We ran PBEsol on Ir3RhP8 (space group P1, #1) and found that its volume per atom is 15.0 Å³/atom.
We ran PET-OMat-S (machine-learned potential) on V3W3Mo2 (space group Immm, #71) and found that its volume per atom is 15.0 Å³/atom.
When Cr12SnSi3 (space group Fm-3, #202) is calculated with PBEsol, the volume per atom is 11.7 Å³/atom.
When LiCu6Al (space group Amm2, #38) is calculated with PET-OMAD-S (machine-learned potential), the volume per atom is 11.7 Å³/atom.